DFT results

Cu2AlBS4 [I-4] | r²SCAN | abs(C_Q) for B: 0.021 MHz | highest nuclear quadrupole resonance frequency of boron: 0.011 MHz | principal component of the electric field gradient at the sulfur site: 9.27 ×10²¹ V/m² | asymmetry parameter η of the S EFG tensor: 0.51 | abs(C_Q) for S: 15.6 MHz | highest nuclear quadrupole resonance frequency of sulfur: 8.10 MHz
CaNiRhAs2 [No. 119] | r²SCAN | abs(C_Q) for Ni: 6.26 MHz | highest nuclear quadrupole resonance frequency of nickel: 3.13 MHz | principal component of the electric field gradient at the rhodium site: 1.86 ×10²¹ V/m² | asymmetry parameter η of the Rh EFG tensor: 0.00 | principal component of the electric field gradient at the arsenic site: 12.6 ×10²¹ V/m² | asymmetry parameter η of the As EFG tensor: 0.06
LaP3O9·3H2O [P-6] | r²SCAN | abs(C_Q) for H: 0.277 MHz | highest nuclear quadrupole resonance frequency of hydrogen: 0.217 MHz | principal component of the electric field gradient at the phosphorus site: -7.96 ×10²¹ V/m² | asymmetry parameter η of the P EFG tensor: 0.81
Cs2KPmCl6 [No. 14] | r2SCAN+rVV10 | abs(C_Q) for K: 0.361 MHz | highest nuclear quadrupole resonance frequency of potassium: 0.199 MHz